First-principles data

Formula, Case, Method, Hirshfeld atomic charge of Pt [e], Minimum Hirshfeld charge on a single CO ligand [e], Most positive carbonyl ligand charge (Hirshfeld) [e], Hirshfeld charge on the trimethylphosphine ligand [e], Hirshfeld spin density on Pt, Minimum Hirshfeld spin population on a single CO ligand
gaseous Pt(CO)3(PMe3)⁺, "doublet, cation of: tricarbonyl(trimethylphosphine)platinum", ωB97X-D3(BJ), 0.22, 0.08, 0.12, 0.50, 0.38, 0.13